amorphous phase of In-Ga-Zn-O with 3:2:1 cation stoichiometry, In atom (bonded to 6 O; 3.11 Å from the defect) at an O vacancy holding one H (charge -1; as H on metal; the missing O was bonded to 1 In, 1 Ga and 1 Zn; nearest metals In at 1.7 Å, Ga at 1.8 Å, Ga at 2.7 Å, Ga at 3.1 Å and In at 3.7 Å) by DFT (r2SCAN) (remark: not checked against measurements; a learned potential made the glass; metals trap two of the electrons, and in HSE06 such forms are almost never as stable as charge +1; includes a lasting rearrangement of the glass; without the cell's charged background, about 0.2 eV higher per unit of positive charge; with the core hole its sign may differ) → In 1s binding energy shift in the initial-state approximation, relative to the In mean in the pristine film -0.06 eV, In 1s binding energy shift without final-state effects, relative to the same atom in the absence of the defect 0.12 eV
Al1 Ga3 P4 in #215, palladium-on-gallium substitution (Pd_Ga), an ordered alloy by r²SCAN with HSE06 band edges (remark: less sure for a partly filled d or f shell) → donor level (+1/0) above E_v 0.46 eV, donor level (+1/0) below E_c 1.83 eV, acceptor level (0/-1) above E_v 1.09 eV, acceptor level (0/-1) below E_c 1.20 eV, double acceptor level (-1/-2) above E_v 1.43 eV, double acceptor level (-1/-2) below E_c 0.86 eV
the transition state of the gas-phase ligand exchange PtH2(MeCp)(CH3) + AlH3 → PtH3(MeCp) + AlH2(CH3), singlet path, step 1 of 2 by ωB97X-D3(BJ) → Pt-C internuclear distance for the bond broken in going from reactants to products 2.12 angstrom, Pt-C Mayer bond order (bond broken by the reaction) 0.74, Al-H internuclear distance for the bond broken in going from reactants to products 1.61 angstrom, Al-H Mayer bond order (bond broken by the reaction) 0.81, Pt–H distance (bond formed in the reaction) 2.33 angstrom, Pt–H Mayer BO (bond made in the reaction) 0.09
indium zinc oxide (amorphous, 1 In per 2 Zn), O atom (of a hydroxyl; neighbours In at 2.22 Å (which has 6 O), In at 2.26 Å (6 O), Zn at 2.29 Å (5 O); H at 0.973 Å; 0.97 Å from the defect) at interstitial H (charge +1; as a hydroxyl; nearest metals Zn at 2.3 Å, Zn at 2.5 Å, In at 2.7 Å, In at 2.7 Å and In at 2.7 Å) by DFT (r2SCAN) (remark: such values missed their lab check; a learned potential made the glass) → ¹⁷O quadrupole coupling constant (C_Q) -6.17 MHz, quadrupolar asymmetry 0.76
the second intermediate in the aqueous cleavage of the Si-P bond of Si(OH)3-PH2 (a cluster model of phosphorus-doped silicon) by F⁻, 3 further explicit waters, etchant at 1 mol/L, associative path; at this point: with the bond broken and a new group on the center by ωB97M-V/SMD//B3LYP-D4 → net atomic charge of the silicon centre from intrinsic atomic orbitals 1.98 e, leaving P atom charge (IAO) -0.64 e, Wiberg bond order of the new Si–F bond 0.60
B1 MgO, cobalt-on-magnesium substitution (Co_Mg), charge +2, spin 1/2, about D3d symmetry, nucleus: O with 6 Mg at 2.09 to 2.12 Å, 3.62 Å from the atom with the most spin, mean of 2 alike by DD-PBE0 on HSE06 geometries → ¹⁷O isotropic hyperfine coupling constant -1.26 MHz, anisotropic ¹⁷O hyperfine coupling constant b (A∥ = a + 2b) -0.52 MHz, eQV_zz/h at the ¹⁷O nucleus -0.07 MHz, atomic spin population (Voronoi partitioning) 0.002 electrons
Cu2Al3 in P-3m1, free-standing 0.47 nm diameter [2-1-10] nanowire, 5 atoms per repeat, as Al3Cu2 by DFT (r2SCAN) (remark: magnetic here, unlike the bulk, perhaps spuriously; another spin state competes) → Fermi-level DOS per atom 0.584 states/(eV atom)
Ag_4 cluster on α-cristobalite SiO2(101) (2.4 OSiMe3/nm², 2.4 OH/nm²), lowest form found, unreacted with the surface by r²SCAN+rVV10 (remark: this method missed its lab check; may include a change of the surface itself; an atom lies within the surface; the flat form isn't level) → energy per metal atom referenced to the bulk phase of the metal 1.54 eV, E_bind per atom, free-atom reference (positive = stable) 1.63 eV, ΔE of fission into supported clusters of size 2 and 2 0.80 eV